Computed values

Formula; Space group; Method; Result
C22H24CuN6O10; P-1; r²SCAN+rVV10; "minimum hydrogen–oxygen bond distance d_min 0.98 Å; minimum nitrogen–hydrogen bond distance d_min 1.04 Å; minimum hydrogen–carbon bond distance d_min 1.08 Å; minimum carbon–oxygen bond distance d_min 1.23 Å; minimum nitrogen–carbon bond distance d_min 1.33 Å; minimum C–C interatomic distance 1.37 Å"
CuPdHf₄P₂; Pm, No. 6; r2SCAN meta-GGA; "minimum copper–phosphorus bond distance d_min 2.34 Å; minimum palladium–phosphorus bond distance d_min 2.46 Å; minimum hafnium–phosphorus bond distance d_min 2.62 Å"
Sc6CO2N3; C2/m; r2SCAN meta-GGA; "minimum scandium–nitrogen bond distance d_min 2.22 Å; minimum scandium–carbon bond distance d_min 2.24 Å; minimum scandium–oxygen bond distance d_min 2.28 Å"
Au3Zn5; Cmmm; r2SCAN meta-GGA; "minimum gold–zinc bond distance d_min 2.67 Å; minimum Zn–Zn interatomic distance 2.75 Å"
Mg2HfPd8; C2/m; r2SCAN meta-GGA; "minimum magnesium–palladium bond distance d_min 2.67 Å; minimum Pd–Pd interatomic distance 2.74 Å; minimum hafnium–palladium bond distance d_min 2.75 Å"
Sn₂Cs₃I₉; P3̄m1, No. 164; r²SCAN+rVV10; "minimum tin–iodine bond distance d_min 2.87 Å; minimum cesium–iodine bond distance d_min 4.12 Å"
LaPdSi; P21/c; r2SCAN meta-GGA; "minimum Si–Si interatomic distance 2.38 Å; minimum palladium–silicon bond distance d_min 2.44 Å; minimum lanthanum–palladium bond distance d_min 2.98 Å"
CuMn4GaSe8; F-43m; r2SCAN meta-GGA; "minimum copper–selenium bond distance d_min 2.39 Å; minimum gallium–selenium bond distance d_min 2.44 Å; minimum manganese–selenium bond distance d_min 2.56 Å"
La₈O₅N₃; R3̄m, No. 166; r2SCAN meta-GGA; "minimum lanthanum–nitrogen bond distance d_min 2.58 Å; minimum lanthanum–oxygen bond distance d_min 2.60 Å"
ScY₃Ca₃Se₈; R3̄m, No. 166; r²SCAN+rVV10; "minimum scandium–selenium bond distance d_min 2.77 Å; minimum yttrium–selenium bond distance d_min 2.86 Å; minimum calcium–selenium bond distance d_min 2.90 Å"
In₄BiLiS₈; R3m, No. 160; r2SCAN meta-GGA; "minimum lithium–sulfur bond distance d_min 2.47 Å; minimum indium–sulfur bond distance d_min 2.50 Å; minimum bismuth–sulfur bond distance d_min 2.71 Å"
DyAu2Al2; P4/nmm; r2SCAN meta-GGA; "minimum gold–aluminum bond distance d_min 2.45 Å; minimum dysprosium–aluminum bond distance d_min 3.28 Å"
ReMnPb₂O₆; C2/m, No. 12; r²SCAN+U; "minimum rhenium–oxygen bond distance d_min 1.90 Å; minimum manganese–oxygen bond distance d_min 2.15 Å; minimum lead–oxygen bond distance d_min 2.57 Å"
Ga₂ZnTa; P4/mmm, No. 123; r2SCAN meta-GGA; "minimum tantalum–gallium bond distance d_min 2.77 Å; minimum zinc–gallium bond distance d_min 2.77 Å"
C₁₆H₃₆I₈N₄O₄Pb₃; P1̄, No. 2; r²SCAN+rVV10; "minimum nitrogen–hydrogen bond distance d_min 1.07 Å; minimum hydrogen–carbon bond distance d_min 1.09 Å; minimum carbon–oxygen bond distance d_min 1.25 Å; minimum nitrogen–carbon bond distance d_min 1.32 Å; minimum lead–oxygen bond distance d_min 2.72 Å; minimum hydrogen–iodine bond distance d_min 2.90 Å"
Fe₁₇Ce₂H₃; R3̄m, No. 166; r2SCAN meta-GGA; "minimum iron–hydrogen bond distance d_min 1.89 Å; minimum Fe–Fe interatomic distance 2.40 Å; minimum cerium–hydrogen bond distance d_min 2.50 Å"
InAu₃Ag; P2₁/m, No. 11; r2SCAN meta-GGA; "minimum gold–indium bond distance d_min 2.85 Å; minimum silver–gold bond distance d_min 2.87 Å"
Pt₂Ta₃N; P4₁32, No. 213; r2SCAN meta-GGA; "minimum tantalum–nitrogen bond distance d_min 2.20 Å; minimum Pt–Pt interatomic distance 2.65 Å"
Mg5PdZn4; P4/mmm; r2SCAN meta-GGA; "minimum magnesium–palladium bond distance d_min 2.73 Å; minimum magnesium–zinc bond distance d_min 2.81 Å"
NiSc₄C₂; Cmcm, No. 63; r2SCAN meta-GGA; "minimum scandium–carbon bond distance d_min 2.28 Å; minimum scandium–nickel bond distance d_min 2.57 Å"
C₁₀H₆CaN₄O₄; I4₁/amd, No. 141; r²SCAN+rVV10; "minimum carbon–hydrogen bond distance d_min 1.08 Å; minimum carbon–oxygen bond distance d_min 1.25 Å; minimum carbon–nitrogen bond distance d_min 1.33 Å; minimum calcium–oxygen bond distance d_min 2.35 Å"
Mg2In2S5; R3m; r²SCAN+rVV10; "minimum magnesium–sulfur bond distance d_min 2.38 Å; minimum indium–sulfur bond distance d_min 2.42 Å"
Ca2Pd3Ge2; C2/m; r2SCAN meta-GGA; "minimum palladium–germanium bond distance d_min 2.49 Å; minimum calcium–germanium bond distance d_min 3.03 Å"
TaMnPt6; P4/mmm; r2SCAN meta-GGA; "minimum Pt–Pt interatomic distance 2.75 Å; minimum tantalum–platinum bond distance d_min 2.77 Å; minimum manganese–platinum bond distance d_min 2.79 Å"
Al₄Zn₂Ba₃; P6̄m2, No. 187; r2SCAN meta-GGA; "minimum Al–Al interatomic distance 2.61 Å; minimum zinc–aluminum bond distance d_min 2.61 Å; minimum Zn–Zn interatomic distance 2.61 Å; minimum barium–zinc bond distance d_min 3.63 Å"
maricite sodium iron phosphate; -; r²SCAN+U; "minimum phosphorus–oxygen bond distance d_min 1.53 Å; minimum iron–oxygen bond distance d_min 2.09 Å; minimum sodium–oxygen bond distance d_min 2.30 Å"
In₂BiKCl₆; R3, No. 146; r²SCAN+rVV10; "minimum bismuth–chlorine bond distance d_min 2.70 Å; minimum potassium–chlorine bond distance d_min 3.00 Å; minimum indium–chlorine bond distance d_min 3.03 Å"
GaPd₈V₂; C2/m, No. 12; r2SCAN meta-GGA; "minimum vanadium–palladium bond distance d_min 2.64 Å; minimum palladium–gallium bond distance d_min 2.65 Å"
CdTlNaCl₄; P2₁/m, No. 11; r²SCAN+rVV10; "minimum cadmium–chlorine bond distance d_min 2.44 Å; minimum sodium–chlorine bond distance d_min 2.76 Å; minimum thallium–chlorine bond distance d_min 3.04 Å"
OsCuYb₂O₆; C2/m, No. 12; r²SCAN+U; "minimum osmium–oxygen bond distance d_min 1.95 Å; minimum copper–oxygen bond distance d_min 1.98 Å; minimum ytterbium–oxygen bond distance d_min 2.19 Å"
ZnNiMn₄N₂; P6̄m2, No. 187; r2SCAN meta-GGA; "minimum manganese–nitrogen bond distance d_min 2.00 Å; minimum manganese–nickel bond distance d_min 2.53 Å; minimum manganese–zinc bond distance d_min 2.71 Å"
NiZnSiO₄; Cmcm, No. 63; r²SCAN+U; "minimum silicon–oxygen bond distance d_min 1.62 Å; minimum zinc–oxygen bond distance d_min 1.90 Å; minimum nickel–oxygen bond distance d_min 2.04 Å"